Calculated properties

ThCr2Si2-type As2LaPd2, ε_biax = -2% in the (001) plane | LDA | lattice parameter a: 4.161 angstrom | c: 10.56 angstrom | ρ: 9.113 g/cm3 | ⟨dNN⟩: 2.639 angstrom | shortest La–X distance (X in the first shell): 3.199 angstrom | distance from La to its farthest first-shell neighbor: 3.361 angstrom